With r²SCAN, we obtain for Cu3AuInSb [R3m, #160] (remark: doubtful: the cell and its end members may not have kept one structure) a Cu4InSb–Au4InSb mixing energy (F-43m endmembers as reference) of -16.08 meV per atom.